{"formula": "2H⁺/2e⁻ reduction of [GeF2(OH)3]⁻ to [GeF2(OH)]⁻ and 2 H2O in water", "xc": "ωB97M-V/SMD//B3LYP-D4 with 12 explicit outer waters", "remark": "the method's mean absolute error on like measurements is 0.19 V", "E° vs SHE [V]": -0.21}
{"formula": "In-Zn-O in the amorphous phase (In:Zn at. ratio 2:1)", "case": "O atom (bonded to 3 In; 3.97 Å from the defect) at an O vacancy (charge +2; the missing O was bonded to 2 In and 1 Zn; nearest metals In at 2.4 Å, Zn at 2.6 Å, In at 2.8 Å, In at 3.0 Å and In at 3.1 Å)", "xc": "r²SCAN", "remark": "such values missed their lab check; a learned potential made the glass", "¹⁷O quadrupole coupling constant (C_Q) [MHz]": 4.53, "EFG asymmetry parameter η": 0.71}
{"formula": "bilayer of BiTeI (I-Bi-Te from the bottom) on BiTeI (Te-Bi-I from the bottom) in AbC CaB stacking", "case": "sites labeled bottom to top, uppercase for anions and lowercase for cations", "xc": "optB86b-vdW", "remark": "not checked against measurements; sensitive to the choice of valence shells", "E − E(AbC AbC) [meV per unit cell]": 83.21, "d_int (distance between the layers' facing atomic planes) [Å]": 3.976}
{"formula": "P-stacked heterobilayer of GaSe-structured InS over ZrSe2 with the AbC BccB stacking sequence", "case": "registry given bottom first, anions in caps, strained to a shared lattice constant a", "xc": "DFT-LDA", "remark": "not checked against measurements", "energy relative to AbC AbbA stacking [meV per unit cell]": 28.37, "d_int (distance between the layers' facing atomic planes) [Å]": 2.964, "potential step ΔV (upper minus lower vacuum) [mV]": -48.4, "interlayer shear frequency ω_S in the rigid-layer model [1/cm]": 11.1, "interlayer breathing frequency ω_LB in the rigid-layer model [1/cm]": 30.1}